Crystal	Symmetry	Case	Functional	Result
orthorhombic Gd2Ni2In	#65	(001) face, half a plane of Gd termination above Ni2In	r2SCAN	moment within spheres of topmost atoms (Gd) 7.09 μB
Tl3VSe4	I-43m	interstitial H	HSE06	transition level above valence band (+1/0) 1.16 eV; transition level below conduction band (+1/0) 1.14 eV